Experimentally, CoPd (Fm-3m) has a saturation moment per atom of 1.16 μB (extrapolated to 0 K and infinite field, magnetic induction). LAK gives CoPd (space group P-6m2, No. 187) a net magnetic moment μ of 1.15 Bohr magnetons per atom.

DFT (PBEsol) predicts that Ti2Nb3CrN6 (space group P3m1, No. 156) (-2% strain applied along the [11-20] axis) has a net magnetic moment μ of 0.18 Bohr magnetons per atom.

PBE+U gives K2GdIn7 (space group Cmcm) a net magnetic moment μ of 0.74 Bohr magnetons per atom.

DFT (PBEsol) gives La2TiCoO6 (space group Fm-3m, No. 225) a net magnetic moment μ of 0.10 Bohr magnetons per atom.

PBEsol0 gives CdMnSe2 (space group Cm, No. 8) (+1.6% (010) biaxial strain) a net magnetic moment μ of 0.00 Bohr magnetons per atom.

PBE+U predicts that Rb3VF8 (space group P63mc) has a net magnetic moment μ of 0.00 Bohr magnetons per atom.

r2SCAN meta-GGA predicts that GeMnFe3O7 (space group P63) has a net magnetic moment μ of 0.00 Bohr magnetons per atom.

optB88-vdW predicts that Co3Au (space group Pm-3m, No. 221) has a net magnetic moment μ of 1.23 Bohr magnetons per atom.